| Crystal | Space group | Functional | Result |
|---|---|---|---|
| B14CaMg | #74 | r²SCAN | DOS effective mass md* of the conduction band 0.55 m_e; conduction-band effective DOS at room temperature 1e+19 cm^-3; ΔE to next CB 1.31 eV; mh 1.1 m_e; valence band DOS mass 3.0 m_e; effective valence band density of states (300 K) 1.3e+20 cm^-3 |
| BaCeCuSe3 | Cmcm | r²SCAN+rVV10 | DOS effective mass md* of the conduction band 0.72 m_e; conduction-band effective DOS at room temperature 1.5e+19 cm^-3; E(next same-spin CB) − E(lowest CB) 0.35 eV; valence band DOS mass 31 m_e; effective valence band density of states (300 K) 4.3e+21 cm^-3; valence-band separation Ev1 − Ev2 within the VBM spin channel 0.00 eV |